Calculated properties

r²SCAN run on orthorhombic NiLaCd₂ (Cmcm), +1.5% strain along the [010] axis, no transverse cell relaxation finished: electronic DOS in a window of about ±0.2 eV centered on the Fermi energy = 0.463 states/eV per atom, elastic strain energy = 1.482 meV/atom, uniaxial normal stress (compression negative) = 1.778 GPa
BLYP run on trigonal AlSiSb (P3̄m1) finished: electronic DOS in a window of about ±0.2 eV centered on the Fermi energy = 0.061 states/eV per atom
GGA-PBEsol run on tetragonal ZnHgCdTe₃ (I4mm), external pressure of 1 GPa finished: electronic DOS in a window of about ±0.2 eV centered on the Fermi energy = 0.457 states/eV per atom
rMS-RPBEl run on tetragonal AlNb₈ (I4/mmm) finished: electronic DOS in a window of about ±0.2 eV centered on the Fermi energy = 1.051 states/eV per atom
r²SCAN run on MoCoNi2Si5 (Imm2), -1% biaxial strain in the (100) plane finished: electronic DOS in a window of about ±0.2 eV centered on the Fermi energy = 0.489 states/eV per atom, elastic strain energy = 3.092 meV/atom, average in-plane stress (tensile positive) = -3.601 GPa
BEEF-vdW run on rhombohedral TaSe₂ (tantalum diselenide) (R3m), external pressure of 6 GPa finished: electronic DOS in a window of about ±0.2 eV centered on the Fermi energy = 0.788 states/eV per atom, mean carrier speed at the Fermi energy = 2.790 10⁵ m/s, shear modulus (VRH average) = 41.20 GPa, E_VRH = 105.0 GPa, elastic stiffness constant C11 = 184.8 GPa, elastic stiffness constant C12 = 64.71 GPa
WC run on cubic Ni₂Nb (Fd3̄m), (001) plane strained biaxially by +0.8% finished: electronic DOS in a window of about ±0.2 eV centered on the Fermi energy = 1.700 states/eV per atom
r²SCAN run on tetragonal AlPt₃Mn₂ (P4mm), same cell size and shape as Mn₂Au₃Al finished: electronic DOS in a window of about ±0.2 eV centered on the Fermi energy = 0.490 states/eV per atom, spin polarization near the Fermi level = -28.77 %, highest spin moment of any atom = 4.146 Bohr magnetons
GGA-PBEsol run on MnPt4Ni3 (I4/mmm) finished: electronic DOS in a window of about ±0.2 eV centered on the Fermi energy = 1.389 states/eV per atom, spin polarization near the Fermi level = -1.92 %, highest spin moment of any atom = 3.248 Bohr magnetons
TASK run on hexagonal Zn₃Pt₂Ce (P6/mmm), (0001) plane strained biaxially by -2% finished: electronic DOS in a window of about ±0.2 eV centered on the Fermi energy = 1.024 states/eV per atom, spin polarization near the Fermi level = 58.24 %, highest spin moment of any atom = 0.645 Bohr magnetons
r²SCAN run on tetragonal Zn₂WZr₅ (I4/mmm), (110) plane strained biaxially by -3% finished: electronic DOS in a window of about ±0.2 eV centered on the Fermi energy = 1.051 states/eV per atom, elastic strain energy = 2.876 meV/atom, average in-plane stress (tensile positive) = -1.168 GPa
HSE run on SrMg4Ge3 (P4/mmm) finished: electronic DOS in a window of about ±0.2 eV centered on the Fermi energy = 0.080 states/eV per atom
MS1 run on tetragonal Cd₂GaZr (I4/mmm) finished: electronic DOS in a window of about ±0.2 eV centered on the Fermi energy = 0.765 states/eV per atom, mean carrier speed at the Fermi energy = 4.657 10⁵ m/s
r2SCAN+SOC run on tetragonal Ru₃V₅ (P4/mmm), (001) plane strained biaxially by +0.75% finished: electronic DOS in a window of about ±0.2 eV centered on the Fermi energy = 1.056 states/eV per atom, elastic strain energy = 2.018 meV/atom, average in-plane stress (tensile positive) = 3.342 GPa
WC run on tetragonal Al₂CuMo (P4/mmm), (100) plane strained biaxially by +2.4% finished: electronic DOS in a window of about ±0.2 eV centered on the Fermi energy = 0.641 states/eV per atom, mean carrier speed at the Fermi energy = 3.478 10⁵ m/s
GGA-PBEsol run on monoclinic GaIn₃Te₃Se (Cm), uniaxial strain ∥ [010]: +1.5% finished: electronic DOS in a window of about ±0.2 eV centered on the Fermi energy = 0.416 states/eV per atom, elastic strain energy = 0.688 meV/atom, uniaxial normal stress (compression negative) = 0.575 GPa